Q: What does r2SCAN molecular dynamics give for the recoil ejection of NH from the surface of β-Si3N4(0001) with 6.0 Si-H and 6.0 NH per nm² (kick along the outward normal to the group NH as a whole, which has 2 N-Si bonds to the surface and whose N lies 1.22 Å below the highest atom, 1.50 nm² cell at 0 K, one trajectory after a recoil of 11.21 eV)?
A: The magnetic moment within the NH's atomic spheres (at 4.62 fs) is 0.00 μB, the magnetic moment within the NH's atomic spheres (at 10.03 fs) is 0.00 μB, the magnetic moment within the NH's atomic spheres (at 16.78 fs) is 0.44 μB, the magnetic moment within the NH's atomic spheres (at 24.39 fs) is 0.50 μB, the magnetic moment within the NH's atomic spheres (at 35.98 fs) is 0.90 μB and the magnetic moment within the NH's atomic spheres (at 52.7 fs) is 1.04 μB.